Crystal, Space group, Theory, Remark, Result
CuSnF6, P-1, optB86b-vdW, the magnetic order is undecided, net moment 0.12 μB/atom
magnesium indium zirconium sulfide (MgIn2Zr2S8), "Imm2, No. 44", DFT (r2SCAN), -, energy of formation -1.34 eV/atom
manganese chromium vanadium sulfide (MnCr4VS8), "Pm, No. 6", DFT (r2SCAN), the magnetic order is undecided, largest atomic moment 4.16 μB; magnetisation 0.00 T; size of the spin polarisation at Fermi level 0.0 %
KRa2IO6, "R-3, No. 148", DFT (r2SCAN), -, energy to give off O2 2.71 eV per molecule; mass that the first step gives off as O2 9.0 %
sodium holmium oxide (NaHoO2), "R-3m, No. 166", DFT (PBEsol), 4f moments left out, net moment 0.00 μB/atom
Bi25O24Cl27, Cm, r2SCAN+rVV10, -, volume 19.8 Å³/atom
Sr2AlAsO6, "Fm-3m, No. 225", DFT (r2SCAN), -, density 5.77 g/cm³; energy above competing phases 115 meV/atom
rubidium copper oxide (RbCuO), "I4/mmm, No. 139", DFT (r2SCAN), -, energy of formation -1.06 eV/atom